Calculated properties

crystal & space group & case & theory & result \\
\hline
Ba₂ZnZrS₅ & #62 & - & r2SCAN & density 4.31 g/cm³; energy above competing phases 17 meV/atom; cohesive energy 4.83 eV/atom \\
Li₂Ag₂MgBeSi₂S₈ & #1 & - & r²SCANh & volume 19.8 Å³ per atom \\
Ag₂AlBO₄ & #134 & - & r2SCAN & calculated band gap 1.90 eV \\
CuMnBO3 & P1 & - & r²SCAN+U & density 4.24 g/cm³; energy above competing phases 118 meV/atom \\
Hf₃O₅ & #119 & - & r2SCAN & formation energy -3.37 eV per atom \\
NbVO5 & Pnma & gap: HSE06, wavelength: 589, thickness: 500 & r²SCAN with independent particles and HSE06's gap, at 589 nm & refractive index at 589 nm, if that lies below the direct gap 2.23; birefringence at 589 nm, if that lies below the direct gap 0.025 \\
BaCaPd₂O₅ & #125 & - & r2SCAN & volume 13.5 Å³ per atom \\
YB & #63 & - & r2SCAN & density 4.52 g/cm³; cohesive energy 5.59 eV/atom; states at Fermi level 0.464 per eV per atom \\
C₅H₄ & #11 & - & HSE06 & calculated band gap 5.11 eV \\
FeInO₃ & #62 & - & r2SCAN & bulk modulus 194 GPa \\
Ti₃AuSb₅ & #62 & - & r²SCAN+rVV10 & calculated band gap 0.00 eV \\
Nb₄Tc₂O₁₅ & #15 & - & r2SCAN & magnetic moment 0.00 μB per atom \\